vapor-phase conversion of RhCl(PF₃)₂ to Rh(CH₃N(CH₃)NH)(PF₃)₂ by protonolysis with (CH₃)₂NNH₂ (byproduct HCl)
functional: PW6B95-D3(BJ)//ωB97X-D3(BJ)
remark: the same calculation in ωB97M-V missed its lab check on transition metals' reaction enthalpies
heat of reaction ΔH at 298 K: -17.0 kJ mol⁻¹